Calculated properties

r2SCAN gives a (041) slab of Al1 Hf1 Ti2 (Cmcm) a work function Φ of 4.06 eV. r2SCAN gives a (01-18) slab of B4 Hf2 N3 Sc3 (R-3m) a work function Φ of 3.04 eV. r2SCAN predicts that a (001) slab of Ge1 Hf3 (P4_2/n) has a work function Φ of 4.21 eV. r2SCAN+rVV10 gives a (001) slab of Hf1 Ta1 Te1 (P4/nmm) a work function Φ of 4.06 eV. r2SCAN predicts that a (001) slab of Fe2 Ga1 Ir4 Li1 (P4/mmm) has a work function Φ of 3.90 eV. r2SCAN predicts that the (001) surface of ScNiAl (Pnma) (no spin) has a work function Φ of 3.57 eV. PBEsol gives a (110) slab of Al1 Au2 Hf1 (Fm-3m) a work function Φ of 4.66 eV. r2SCAN predicts that a (102) slab of Ga1 In1 Rh2 (P4/mmm) has a work function Φ of 4.80 eV. r2SCAN predicts that the (10-12) surface of Zr2W3Re (P63/mmc) has a work function Φ of 3.84 eV. r2SCAN predicts that a (111) slab of Pt5 Si1 Ti1 (P4/mmm) has a work function Φ of 5.11 eV. PBEsol predicts that a (331) slab of purple plague (AuAl2) has a work function Φ of 4.47 eV. r2SCAN+rVV10 predicts that a (11-22) slab of La5 Se1 Sn3 (P6_3/mcm) has a work function Φ of 3.09 eV. r2SCAN gives a (010) slab of Co4 Ga3 Ta1 (Pmmn) a work function Φ of 4.69 eV. r2SCAN predicts that a (101) slab of Ge3 Sc1 Ta4 (I4/mcm) has a work function Φ of 3.50 eV. r2SCAN gives a (110) slab of Fe2 Sc1 Ta1 (Fm-3m) a work function Φ of 4.08 eV. r2SCAN gives a (001) slab of P2 Ru2 Sr1 (I4/mmm) a work function Φ of 1.63 eV. r2SCAN gives a (001) slab of Fe4 Ga1 Mn1 (P-1) a work function Φ of 3.79 eV. r2SCAN+rVV10 predicts that the (311) surface of RuPtAs (Fm-3m) has a work function Φ of 4.91 eV. r2SCAN gives a (212) slab of Au1 Ti1 W2 (P4_2/mmc) a work function Φ of 4.33 eV. r2SCAN gives the (131) surface of LaNi4Rh (Cmmm) a work function Φ of 3.91 eV. r2SCAN gives a (010) slab of Cu1 Mg2 Mn1 Ni2 (Cmcm) a work function Φ of 3.87 eV. r2SCAN predicts that a (001) slab of Ge1 N7 Sc7 (P4/mmm) has a work function Φ of 3.97 eV. r2SCAN predicts that a (310) slab of Ho3 Pt2 (P4/mbm) has a work function Φ of 3.29 eV. r2SCAN predicts that a (023) slab of Ge1 Hf3 Si5 (Cmcm) has a work function Φ of 4.81 eV.